First-principles data

With PET-OMAD-S+D3(BJ) (machine-learned potential), we obtain for an As-on-Se substitution (AsSe) (site 3 of 3) in ordered In$_{0.5}$Ga$_{0.5}$Se$_{0.75}$Te$_{0.25}$ (P3m1, trigonal) (site fraction 1/12) a ΔE$_{sub}$ of 1.26 eV. Calculations on an As-on-Se substitution (AsSe) (site 1 of 3) in SnPtSSe$_{3}$ (P3m1, trigonal) (site fraction 1/12) with r2SCAN+D3(BJ)-ATM (remark: doubtful: it includes the strain energy of another functional's geometry) yield a ΔE$_{sub}$ of 0.74 eV. With PET-OMAD-S (machine-learned potential), we obtain for a Bi-on-Ta substitution (BiTa) in TaSnSe$_{4}$ (P$\bar{3}$m1, trigonal) (site fraction 1/4) (remark: doubtful: it includes the strain energy of another functional's geometry) a ΔE$_{sub}$ of 1.58 eV. Calculations on a Cl-on-P substitution (ClP) in In$_{2}$TeP (R$\bar{3}$m, rhombohedral) (site fraction 1/7) with PET-OMAD-S (machine-learned potential) yield a ΔE$_{sub}$ of -1.21 eV. With PW91, we obtain for a Mn-on-Si substitution (MnSi) in ordered Ge$_{0.875}$Si$_{0.125}$ (P3m1, trigonal) (site fraction 1/4) (remark: doubtful: it includes the strain energy of another functional's geometry) a ΔE$_{sub}$ of 1.36 eV. With DFT (LDA), we obtain for a Hf-on-Si substitution (HfSi) in rutile-type silicon(IV) oxide (site fraction 1/8) (remark: doubtful: it includes the strain energy of another functional's geometry) a ΔE$_{sub}$ of -0.02 eV. With PBE+D3(BJ), we obtain for Bi substituting for Te in trigonal Te (P3221) (1 in 27) (remark: doubtful) a ΔE$_{sub}$ of -0.18 eV. With PET-OMAD-S (machine-learned potential), we obtain for Sb substituting for S (site 3 of 3) in TiMoS3Se (P3m1) (1 in 12) (remark: doubtful: it includes the strain energy of another functional's geometry) a ΔE$_{sub}$ of 2.02 eV. With DFT-PBEsol, we obtain for a B-on-N substitution (BN) in δ′-dititanium nitride (site fraction 1/10) a ΔE$_{sub}$ of 3.76 eV. With DFT (LDA), we obtain for an In-on-Mo substitution (InMo) in ordered W$_{0.5}$Mo$_{0.5}$OS (P$\bar{6}$m2, hexagonal) (ε$_{biaxial}$ = -1%, strain plane (0001) in the ordered-cell basis, doping level 1/4) (remark: doubtful: it includes the strain energy of another functional's geometry) a ΔE$_{sub}$ of 4.19 eV. Calculations on a Ge-on-Ga substitution (GeGa) in copper thiogallate (CuGaS$_{2}$) (R$\bar{3}$m, rhombohedral) (site fraction 1/7) with DFT (r2SCAN) yield a ΔE$_{sub}$ of 0.76 eV. Calculations on a Sb-on-Sn substitution (SbSn) (site 3 of 3) in CuSn$_{3}$O$_{4}$ (P4mm, tetragonal) (site fraction 1/12) with rev-vdW-DF2 yield a ΔE$_{sub}$ of 0.09 eV.